DFT results

Within HSE06, a V_H⁰ center (site 4 of 4) in a sheet of CuC₃NH₄I (40-atom cell) (remark: doubtful) is found to have a calculated largest energy gap near the Fermi level of 1.305 eV.
Within PBEsol+D3, As2Se5 [Fdd2] is found to have a calculated largest energy gap near the Fermi level of 1.780 eV and a calculated HOMO-LUMO gap of 1.780 eV.
A Hf_Y center in yttrium phosphide (YP₅) [#11] (1 in 6) was studied in optB88-vdW, where its calculated largest energy gap near the Fermi level equals 0.205 eV and its calculated HOMO-LUMO gap equals 0.000 eV.
Within HSE06, a S_Br center (site 2 of 2) in Cs₅HBr₄ [#69] (1 in 12) (remark: doubtful: the cells may differ in a second way, such as a distortion that only some of them made, so their differences needn't come from the stated change) is found to have a calculated largest energy gap near the Fermi level of 2.842 eV and a calculated HOMO-LUMO gap of 0.000 eV.
Within DD-RSH-CAM, Al2AsSb [Pm] is found to have a calculated largest energy gap near the Fermi level of 1.246 eV and a calculated HOMO-LUMO gap of 1.246 eV.
An I_Se center (site 2 of 3) in Pb₇S₄Se₃ [#1] (1 in 6) was studied in r2SCAN, where its calculated largest energy gap near the Fermi level equals 0.507 eV and its calculated HOMO-LUMO gap equals 0.000 eV.
Within GW (G0W0@HSE06), a neutral O vacancy (next to 2 Zn) in Sr2ZnO3 [Immm] (30-atom cell) (remark: doubtful) is found to have a calculated largest energy gap near the Fermi level of 1.158 eV and a calculated HOMO-LUMO gap of 1.158 eV.
Within HISS+SOC, a Zn_Cd center in potassium cadmium chloride (KCdCl₃) [#74] (1 in 6) is found to have a calculated largest energy gap near the Fermi level of 4.726 eV and a calculated HOMO-LUMO gap of 4.726 eV.
A Si_P center in SrSnP₂O₈ [#12] (1 in 6) was studied in HSE06, where its calculated largest energy gap near the Fermi level equals 3.618 eV, its calculated HOMO-LUMO gap equals 2.249 eV, its M_tot per cell equals 1 Bohr magnetons and its maximum local spin moment equals 0.724 Bohr magnetons. In the lab, undoped SrSnP2O8 (phase not stated) shows an optical gap of 3.76 eV (UV absorption edge, UV-Vis absorption).
SrPb2Ti3O9 [Pm] was studied in evGW0@r2SCAN, where its calculated largest energy gap near the Fermi level equals 4.333 eV and its calculated HOMO-LUMO gap equals 4.333 eV.
cesium rhenium fluoride (CsReF₆) [#148] was studied in LDA, where its calculated largest energy gap near the Fermi level equals 3.762 eV and its calculated HOMO-LUMO gap equals 0.000 eV.
MnAlF5 [Cmcm] was studied in GW (G0W0@r2SCAN), where its calculated largest energy gap near the Fermi level equals 7.577 eV and its calculated HOMO-LUMO gap equals 7.577 eV.
Within GW (G0W0@r2SCAN), a Ge_Ti center (site 2 of 5) in HfTi₅N₄O₆ [#8] (1 in 15) is found to have a calculated largest energy gap near the Fermi level of 3.078 eV and a calculated HOMO-LUMO gap of 3.078 eV.
Within r2SCAN, a S_O center (2-fold site) in Al₅N₃O₃ [#25] (1 in 12) is found to have a calculated largest energy gap near the Fermi level of 3.203 eV and a calculated HOMO-LUMO gap of 3.203 eV.
An Al_Mg center in ordered Mg₀.₅Cd₀.₅S [#115] (1 in 8) was studied in r2SCAN, where its calculated largest energy gap near the Fermi level equals 2.300 eV and its calculated HOMO-LUMO gap equals 0.000 eV.
An Al_Cd center (next to 4 S) in Cd₂Zn₃S₃Se₂ [#160] (25% Al) was studied in HSE06 (remark: doubtful: the run may have ended in a false, metastable or unconverged electronic or spin state), where its calculated largest energy gap near the Fermi level equals 0.487 eV.
A Se_In center in indium sulfide (In₂S₃) [#167] (25% Se) was studied in PBEsol, where its calculated largest energy gap near the Fermi level equals 1.041 eV and its calculated HOMO-LUMO gap equals 0.000 eV. Measurements on undoped In2S3 (β, I41/amd) find a band gap of 2.0 eV.
Within HSE03, KAgSiF₆ [#149] is found to have a calculated largest energy gap near the Fermi level of 5.084 eV and a calculated HOMO-LUMO gap of 5.084 eV.
Within r2SCAN0, a Sᵢ⁰ center in Pb₃SnSSe₃ [#25] (32-atom cell) is found to have a calculated largest energy gap near the Fermi level of 1.475 eV and a calculated HOMO-LUMO gap of 1.475 eV.
Na₄Ag₂PSb [#38] was studied in TM, where its calculated largest energy gap near the Fermi level equals 0.672 eV and its calculated HOMO-LUMO gap equals 0.672 eV.
Within DD-PBE0, Mo substituting for Lu in M'-LuTaO4 [P2/c] (1 in 4) (remark: doubtful) is found to have a calculated largest energy gap near the Fermi level of 3.421 eV.
P substituting for As (site 1 of 3) in ScAs3S6 [P21/m] (1 in 12) was studied in DD-r2SCANH (remark: doubtful: the cells may differ in a second way, such as a distortion that only some of them made, so their differences needn't come from the stated change), where its calculated largest energy gap near the Fermi level equals 1.259 eV and its calculated HOMO-LUMO gap equals 1.259 eV.
A Lu_Bi center in Bi₂Si₃O₉ [#176] (1 in 4) was studied in mBEEF, where its calculated largest energy gap near the Fermi level equals 4.134 eV and its calculated HOMO-LUMO gap equals 4.134 eV.
A Se_N center (site 1 of 2) in alpha-SrCN₂ (1 in 16) was studied in HSE12, where its calculated largest energy gap near the Fermi level equals 2.602 eV, its calculated HOMO-LUMO gap equals 2.602 eV, its M_tot per cell equals 1 Bohr magnetons and its maximum local spin moment equals 0.139 Bohr magnetons.